Calculated properties

With HSE06 at r2SCAN's lattice, we obtain for an Y(Hf)-Si(Hf) pair in HfO₂ in Pca2₁, no. 29 (charge -1, C1 symmetry, local vibrational mode: the highest of 3, mainly a stretch of O-Si) (remark: its lab check passed, but had no case like this) a harm. freq. of 847 1/cm.